Simulation summary

DFT (PBE) gives Sc3GaO6 (R3) (remark: doubtful: it includes the strain energy of another functional's geometry) a ΔE_mix vs. R3̄ Ga₂O₃ and R3̄ Sc₂O₃ of 11.93 meV/atom.